First-principles data

| crystal | space group | case | theory | remark | formation energy [eV] |
|---|---|---|---|---|---|
| hexagonal Ga₂NiSc₆ | P-62m | neutral antisite Ni on the Sc sublattice (13-fold site), pure-element reservoirs, 27-atom supercell | hybrid DFT (HSE06) | doubtful: it includes the strain energy of another functional's geometry | 0.80 |
| rhombohedral Pt₂Te₃ | R-3c | neutral native Te interstitial, 30-atom cell, Te-rich growth conditions | hybrid DFT (HSE06) | doubtful: it includes the strain energy of another functional's geometry | 2.33 |
| rhombohedral SnSr₄O₆ | R-3c | neutral vacancy on the Sr sublattice (6-fold site), pure-element reservoirs, 44-atom supercell | hybrid DFT (HSE06) | doubtful: it includes the strain energy of another functional's geometry | 8.65 |
| Mg2SnZnO4 | Pm | neutral Sn-on-Mg antisite (site 1 of 2), 32-atom cell, from the pure elements | hybrid DFT (HSE06) | - | 4.07 |
| tetragonal Al₃Pt₄Y₂Ge | P-4m2 | neutral vacancy on the Pt sublattice (site 1 of 3), pure-element reservoirs, 30-atom supercell | rMS-RPBEl | doubtful: it includes the strain energy of another functional's geometry | 2.46 |
| orthorhombic AuIrLa₃ | Cmcm | neutral vacancy on the Ir sublattice, pure-element reservoirs, 30-atom supercell | DFT-PBEsol | - | 2.02 |
| hexagonal Ta₃HfC₂ | P6₃/mmc | neutral O in an interstitial position, pure-element reservoirs, 48-atom supercell | vdW-DF | doubtful: it includes the strain energy of another functional's geometry | -4.52 |
| BaCuPS4 | I-4 | neutral P vacancy, 28-atom cell, from the pure elements | r2SCAN+rVV10 | - | 1.85 |
| cubic ZnCo₄Sc | F-43m | neutral vacancy on the Zn sublattice, pure-element reservoirs, 24-atom supercell | r2SCAN+rVV10 | doubtful: it includes the strain energy of another functional's geometry | 2.28 |
| trigonal Sn₂Al₄Ca₃ | P31m | neutral antisite Ca on the Sn sublattice, pure-element reservoirs, 54-atom supercell | DFT (r2SCAN) | - | 2.60 |
| Sc6Sn2O | P-3m1 | neutral H interstitial, 27-atom cell, from the pure elements | hybrid DFT (HSE06) | doubtful: it includes the strain energy of another functional's geometry | -0.64 |
| monoclinic ZnCd₃Mg₂Te₆ | Cm | neutral antisite Zn on the Mg sublattice (site 2 of 2), pure-element reservoirs, 36-atom supercell | optB86b-vdW | doubtful: it includes the strain energy of another functional's geometry | 1.01 |